amorphous SiO2 with 4.1 OH per nm², band of the antisymmetric Si-O stretch of O bonded to two Si (one mode per cell) at the reacting site after the step O-H* + SiPh(OMe)3 → O-SiPh(OMe)2* + MeOH, 1.5 nm² cell
functional: r2SCAN+rVV10
remark: such values missed their lab check in r2SCAN+rVV10; one small patch, and a learned potential made the glass; the product may have lower forms
harmonic vibrational frequency: 1027 cm-1
ν̃_harm with H replaced by ²H: 1031 cm-1

amorphous In-Ga-Zn oxide (In:Ga:Zn = 3:1:1), Zn atom (bonded to 3 O; to 4 O without the defect; 1.99 Å from the defect) at an O vacancy holding one H (charge -1; as H on metal; the missing O was bonded to 2 In and 1 Zn; nearest metals Ga at 1.1 Å, Zn at 1.8 Å, Zn at 2.0 Å, In at 3.3 Å and Zn at 3.4 Å)
functional: HSE06 on r2SCAN geometries
remark: such values missed their lab check; a learned potential made the glass; it may ionize in a larger cell; metals trap two of the electrons, and in HSE06 such forms are almost never as stable as charge +1
C_Q(⁶⁷Zn): 36.8 MHz

polar orthorhombic (Pca21) Hf0.5Zr0.5O2 with Ti on 6.25% of the cation sites, (001) film at -1% biaxial strain, one quasi-random Hf15Zr15Ti2O64 cell, uniform polarization reversal through the tetragonal structure
functional: r2SCAN+rVV10
remark: this method missed its lab check; real films switch at far lower fields
intrinsic coercive field for forward switching, from the steepest slope of the energy path: 12.0 MV/cm
ideal coercive field from the steepest point of the switching energy profile, backward: 17.0 MV/cm

bare Mo(110) versus methylated amorphous SiO2 (SiOCH model) with 2.8 Si-CH3 per nm² and 1.4 OH per nm², initial uptake of MoO2Br2 with no inhibitor, precursor at 10 Pa
functional: transition-state theory on optB88-vdW//r2SCAN+rVV10 (no better than guessing on published processes)
remark: r2SCAN+rVV10 missed its lab check on sticking probabilities; first steps on ideal surfaces, not a film's selectivity; one patch of a glass that a learned potential made; the slab may have a lower form; this approach missed its lab check on selectivity; uptake on Mo(110) may be too high
decadic logarithm of the uptake rate ratio r(Mo(110))/r(SiOCH) at 250 °C: 5.6
decadic logarithm of the uptake rate ratio r(Mo(110))/r(SiOCH) at 400 °C: 5.5
decadic logarithm of the uptake rate ratio r(Mo(110))/r(SiOCH) at 550 °C: 5.4

wurtzite AlN with Lu on 50% of the cation sites, stress-free, one quasi-random Al24Lu24N48 cell, uniform polarization reversal through the layered hexagonal structure
functional: r2SCAN+rVV10
remark: not checked against measurements
switching barrier Eb: 109.7 meV per formula unit
ΔE between final and initial polarization states, E_final − E_initial, with dopants kept on their original sites: 5.4 meV per formula unit
switched charge density along c divided by two (Ps): 90.1 μC cm⁻²

perovskite SrTiO3, (001) film at -3% biaxial strain, space group I4cm, pseudocubic axes a ≤ b
functional: DFT-PBEsol
remark: not checked against measurements; omits the quantum motion that keeps real SrTiO3 non-polar
mean Ti polar displacement ⟨ua⟩: 0.000 Å
mean Ti polar displacement along the b axis: 0.000 Å
polar displacement parallel to c averaged over titanium sites: 0.146 Å

NO(ads) on IrAl(110) with Al/Ir termination
functional: rev-vdW-DF2
shortest interfacial N–Ir bond, adsorbate N to surface Ir: 1.78 Å
N–O bond distance in the adsorbate: 1.16 Å

α-aluminum(III) oxide, interstitial C, charge +3, spin 1/2, about C1 symmetry, nucleus: O with 4 Al at 1.85 to 2.01 Å, 2.49 Å from the atom with the most spin
functional: hybrid DFT (HSE06)
remark: a lower, rearranged state exists
isotropic part of the ¹⁷O hyperfine tensor: -14.8 MHz
¹⁷O axial hyperfine parameter b with A∥ = a + 2b: -5.90 MHz
¹⁷O quadrupole coupling constant: 2.39 MHz
electric field gradient asymmetry parameter: 0.70
local spin population from Voronoi analysis: 0.034 electrons
local s-channel spin population (PAW-sphere projection): 0.002 electrons

Ga–P bond cleavage in Ga(OH)2(H2O)-PH2 (GaP cluster model) by acetic acid in aqueous solution, 3 further explicit waters, etchant at 1 mol/L, a path on which the metal first binds the new group
functional: ωB97M-V/C-PCM//B3LYP-D4
remark: this method missed its lab check; the metal has fewer neighbors than in many solids, so may react far more easily than its film; the metal may hold too few waters; ωB97M-V's barriers on metals are below measured ones
largest free energy barrier at 25 °C measured from the reactants or any preceding minimum: 72.7 kJ/mol
log10 k (Eyring, per bond, k in s⁻¹, 25 °C, 1 M etchant): 0.1

InN (indium mononitride) [P6_3mc], Ga substituting for In at the I2 intrinsic stacking fault on (0001), charge 0
functional: DFT (r2SCAN)
Bader charge on Ga at the site closest to the fault plane: 1.63 e
shortest interatomic distance from Ga at the site adjacent to the fault plane (closest site): 1.994 Å
Q_Bader(Ga), far from the fault: 1.64 e
distance between Ga and its closest neighboring atom, far from the fault: 1.991 Å
relaxation volume far from the fault: -9.5 Å^3

baddeleyite-type hafnium(IV) oxide, substitutional Mo on the Hf site, charge +2
functional: DFT (r2SCAN)
minimum molybdenum–oxygen separation r_min: 1.85 Å
Mo–O stretching force constant for the nearest O atom: 15.0 eV/Å²
d(Mo–O) for the 2nd closest O atom: 1.87 Å
Mo–O stretching force constant for the 2nd nearest O atom: 11.4 eV/Å²
Mo–O distance (3rd nearest O atom): 1.96 Å
Mo–O stretching force constant for the 3rd nearest O atom: 7.2 eV/Å²

Ga1 La3 [Pm-3m], r2SCAN structure
functional: DFT (r2SCAN)
remark: the lattice has imaginary phonons at 295 K in one or more functionals
product of bulk resistivity and electron mean free path, ρ₀λ, for constant mean free path: 11.0 ×10⁻¹⁶ Ω m²

thermal ALD of Mo3Si on Si-terminated Mo3Si(110) from MoF5, then Si3H8, doses: 10 Pa for 2 s then 100 Pa for 10 s, with 5 s purges
functional: a mean-field microkinetic model on rev-vdW-DF2 (worse than guessing on published processes)
remark: this model missed its lab check; growth from the precursor alone may be false; some by-products' volatility is assumed; saturation is unsure, as dense layers rebuild the surface; by-products leave only because the model's crowding weakens their binding; self-limited growth, off the film's composition; the outcome rests on a by-product's vapour pressure, which is very unsure
net Mo GPC at 100 °C: 0.33 atoms/nm²
net Si GPC at 100 °C: 0.66 atoms/nm²

isolated system of one neutral nickel atom and one neutral lutetium atom, lowest electronic state found, relative to the separate atoms
functional: scalar-relativistic ωB97M-V
remark: not checked against measurements
energy relative to the separated atoms at R = 1.3 Å: 26.60 eV
energy relative to the separated atoms at R = 1.4 Å: 15.03 eV
energy relative to the separated atoms at R = 1.5 Å: 8.057 eV
energy relative to the separated atoms at R = 1.6 Å: 3.883 eV
energy relative to the separated atoms at R = 1.8 Å: -0.080 eV
energy relative to the separated atoms at R = 2 Å: -1.401 eV

Cu2 Mg1 Y2 [P4/mbm], r2SCAN structure
functional: HSE06 + Boltzmann transport with a constant mean free path
remark: the same calculation in r2SCAN missed its lab check; the mean Hall coefficient's sign depends on the scattering that is assumed
295 K ordinary Hall coeff. (low field, B along a, − for electrons, + for holes): -0.757 ×10⁻¹⁰ m³/C
ordinary weak-field Hall coefficient at 295 K with the field along the c axis (negative for electron-like carriers): 0.681 ×10⁻¹⁰ m³/C
ordinary ⟨RH⟩ (295 K, B → 0, orientation average): -0.278 ×10⁻¹⁰ m³/C

LiTaO3 (lithium metatantalate) [R3c], LiNbO3-type structure, in tension along [2-1-10], other stresses relaxed
functional: HSE06 on r2SCAN geometries
remark: on a coarse k-mesh that may miss the band edges
Eg at σ_max(r2SCAN): 5.17 eV